DFT results

When amorphous InSnGaOx (In:Sn:Ga = 39:38:23) is calculated with r²SCAN+rVV10 (remark: a learned potential made the glass; this method failed its lab check; its conductivities tend to be low), the Allen-Feldman thermal conductivity at 600 K is 0.919 W m-1 K-1.
We ran r²SCAN+rVV10 on amorphous Sn52Ga28In20 oxide (remark: a learned potential made the glass; this method failed its lab check; its conductivities tend to be low) and found that its Allen-Feldman thermal conductivity at 600 K is 0.963 W m-1 K-1.